r2SCAN+rVV10 run on Ge(111), with one H on each top Ge atom, etch step (*Ge)3GeH + HBr(g) → (*Ge)3GeBr + H2(g) (HBr replacing H), 1.25 nm² cell finished: r(Ge–Br) (newly formed bond, product) = 2.36 Å